[r²SCAN] am-InGaZnO4, Ga atom (bonded to 5 O; 3.24 Å from the defect) at an O vacancy (charge 0; the missing O was bonded to 2 Ga and 1 Zn; nearest metals Ga at 2.3 Å, Zn at 2.7 Å, Ga at 3.1 Å, Ga at 3.2 Å and Zn at 3.5 Å) (remark: not checked against measurements; a learned potential made the glass; includes a lasting rearrangement of the glass; with the core hole its sign may differ): initial-state Ga 1s core-level shift (CLS) from the mean Ga binding energy in the defect-free film = 0.21 eV, Ga 1s binding energy shift in the initial-state approximation, relative to the same atom without the defect = 0.07 eV